| Compound | Symmetry | Case | Theory | Remark | Mean electron effective mass [electron masses] |
|---|---|---|---|---|---|
| RbNiO₆I | No. 149 | - | r²SCAN | doubtful: two programs disagree under PBEsol | 3.22 |
| As₂S₂Se | No. 160 | -0.5% equibiaxial strain in (0001) | r2SCAN+D3(BJ) | doubtful | 0.23 |
| NaLiSnTeO6 | R3 | - | PBEsol | - | 0.43 |
| ordered SrAl₁.₅Ga₀.₅Se₄ | No. 6 | - | PBEsol | doubtful | 0.52 |